When tetragonal Co-Zn compound Co4Zn (I4/m) (8 GPa) is calculated with PBEsol, the net moment is 1.2 μB per atom. When tetragonal Sc-Co-Ni-Pt compound Sc3CoNiPt (I4/mmm) is calculated with HSE06, the net moment is 0.2 μB per atom. When hexagonal gadolinium nickel arsenide GdNiAs (P63/mmc) (with the lattice vectors of LaNiAs) is calculated with HSE06, the net moment is 2.4 μB per atom. We ran PBEsol on NiPtF6 (R-3) (+1.5% biaxial strain in the (10-10) plane) and found that its net moment is 0.2 μB per atom. Experiment gives unstrained NiPtF6 (LiSbF6 type, R-3) a saturation moment per atom of 0.136 μB (4.2 K, magnetization vs 1/H). We ran r2SCAN+rVV10 on cubic antiperovskite manganese copper nitride (remark: not the ground state) and found that its net moment is 2.1 μB per atom. When tetragonal dysprosium iridium silicide DyIrSi3 (I4mm) is calculated with LDA (VWN), the net moment is 0.9 μB per atom. We ran PBEsol on rhombohedral sodium lithium molybdenum fluoride NaLi2MoF6 (R-3) (ε_[0001] = -3%, uniaxial) and found that its net moment is 0.3 μB per atom. When monoclinic Mn-W-Pt compound MnWPt10 (C2/m) is calculated with vdW-DF-cx (remark: not the ground state), the net moment is 0.4 μB per atom. We ran r2SCAN on cubic Cr-Pd-Fe compound CrPdFe4 (F-43m) and found that its net moment is 2.5 μB per atom. We ran SOGGA on CuAgCoBr4 (I-4) (+3% uniaxial strain along [110]) and found that its net moment is 0.4 μB per atom. We ran rev-vdW-DF2 on L12 PtNi3 (Pm-3m) and found that its net moment is 0.6 μB per atom. As measured, PtNi3 (Pm-3m) has a saturation moment per atom of 0.38 μB (Cu3Au type (L1_2), ordered, annealed, ordered; extrapolated to 0 K). We ran r2SCAN on tetragonal Ni-Pt-Fe compound NiPt5Fe2 (I4/mmm) and found that its net moment is 1.2 μB per atom. When monoclinic manganese tin sulfide MnSnS4 (P2/m) (strained +4.5% in shear between [010] and [001]) is calculated with r2SCAN+rVV10, the net moment is 0.5 μB per atom. When CoPt2Ni (P2/m) (+1.2% biaxial strain in the (001) plane) is calculated with HSE12, the net moment is 0.9 μB per atom. We ran PBEsol on tetragonal gadolinium bismuth oxide Gd2BiO2 (I4/mmm) (ε_[001] = -0.5%, uniaxial) and found that its net moment is 2.8 μB per atom. When B2 NiMn (Pm-3m) is calculated with r2SCAN, the net moment is 2.4 μB per atom.